Crystal	Symmetry	System	Method	Remark	Result	measured
InSiTe	R-3m	interstitial H, in the growth that favours it most	r2SCAN+rVV10 with HSE06 band edges	-	formation energy with the Fermi level at midgap 1.51 eV	-
HfBa₄O₆(011̄2) slab	R3̄c	outermost layer half a plane of Ba, subsurface O, from the bulk band edges	r²SCAN	-	EA -1.0 eV	-
CoZr₂P(101̄) slab	P2₁/m	outermost layer 2 Zr, subsurface CoP	r²SCAN	-	WF 3.2 eV	-
zinc-blende GaP	-	P-site N	HSE06	-	(0/−1) defect level above the top of the valence band 2.25 eV; (0/−1) defect level below the bottom of the conduction band 0.02 eV	GaP (F-43m): defect level below the conduction band 0.01 eV (for N, isoelectronic trap (acceptor-like), N on P site), defect level below the conduction band 0.01 eV (for N, isoelectronic acceptor, N on P site)
MgTi2O2(PO4)2	P21/c	(100) surface, ending in half a plane of Mg over O, from the bulk band edges	HSE06	-	valence band maximum below the vacuum level 9.5 eV	-
AlZn₂CuTe₄	I4̄2m	Zn-site Co	DD-RSH-CAM	-	(0/−1) defect level above the top of the valence band 2.55 eV; (0/−1) defect level below the bottom of the conduction band 0.19 eV	-
tetragonal W₅Si₃	-	dilute Si-site B	r²SCAN	-	enthalpy of dissolution per solute atom at saturation 0.63 eV; solute misfit volume -6.1 Å³ per solute atom	-
GaInZnO₄	R3m	Zn-site Ti	r2SCAN with HSE06 band edges	further charges may be stable	(+2/+1) defect level above the top of the valence band 2.90 eV; (+2/+1) defect level below the bottom of the conduction band 0.11 eV; (+1/0) defect level below the bottom of the conduction band 0.03 eV	-